DFT results

BaRhSn2 (Cmcm) | r2SCAN | mean imaginary part of the interband dielectric function from 800 to 2500 nm 23
triclinic B3C4Tm4 (P-1, #2) | r2SCAN | mean imaginary part of the interband dielectric function from 800 to 2500 nm 8.0
monoclinic Au8Zn2Sn intermetallic (C2/m, #12) | r2SCAN | mean imaginary part of the interband dielectric function from 800 to 2500 nm 42
Ta2TeSe2 (C2/m) | r2SCAN+rVV10 | mean imaginary part of the interband dielectric function from 800 to 2500 nm 13
rhombohedral CuAu6Zn8 intermetallic (R-3, #148) | r2SCAN | mean imaginary part of the interband dielectric function from 800 to 2500 nm 26
tetragonal PuGa6 intermetallic (P4/nbm, #125) | r2SCAN | mean imaginary part of the interband dielectric function from 800 to 2500 nm 45
orthorhombic Fe2Co2Pt3 intermetallic (Cmmm, #65) | r2SCAN | mean imaginary part of the interband dielectric function from 800 to 2500 nm 40
rhombohedral Ir (R-3m, #166) | r2SCAN | mean imaginary part of the interband dielectric function from 800 to 2500 nm 67
monoclinic zirconium silver silicide (Zr4AgSi4) (C2/m, #12) | r2SCAN | mean imaginary part of the interband dielectric function from 800 to 2500 nm 31
tetragonal B2CNi2Tm (I4/mmm, #139) | r2SCAN | mean imaginary part of the interband dielectric function from 800 to 2500 nm 19
rhombohedral C3OS3Sc8 (R-3m, #166) | r2SCAN | mean imaginary part of the interband dielectric function from 800 to 2500 nm 13
tetragonal HfPd6Ga intermetallic (P4/mmm, #123) | r2SCAN | mean imaginary part of the interband dielectric function from 800 to 2500 nm 24
tetragonal zirconium palladium germanide (Zr2PdGe2) (P4/mbm, #127) | r2SCAN | mean imaginary part of the interband dielectric function from 800 to 2500 nm 32
Zr4Ga5Al (P4/m) | r2SCAN | mean imaginary part of the interband dielectric function from 800 to 2500 nm 33
tetragonal potassium rhodium phosphide (KRhP) (P4/nmm, #129) | r2SCAN+rVV10 | mean imaginary part of the interband dielectric function from 800 to 2500 nm 12
tetragonal Hf2CuAg3 intermetallic (P4mm, #99) | r2SCAN | mean imaginary part of the interband dielectric function from 800 to 2500 nm 24